r²SCAN ΔSCF on r²SCAN+rVV10 geometries run on Ru(0001), with a quarter layer of O in hcp hollows (2×2), surface Ru atom (bonded to O and 9 Ru, and to Mo of the adsorbate; 1.2 Å below the adsorbate-free surface's top heavy atom; one of 3 alike) beside reacted MoCl5 (split into Cl4Mo (on Ru) and Cl (on Ru)), coverage 0.99 per nm² (remark: its lab check passed, but had no case like this; other products may be lower) finished: Ru 3d5/2 core-level binding energy (CLBE, Fermi-level reference, aligned to one measured peak) = 280.12 eV, Ru 3d5/2 core-level shift with respect to the substrate line = 0.12 eV, initial-state contribution to the substrate-referenced ruthenium 3d5/2 binding-energy shift = 0.09 eV, Ru 3d5/2 XPS shift due to final-state effects, measured from the substrate's own peak = 0.03 eV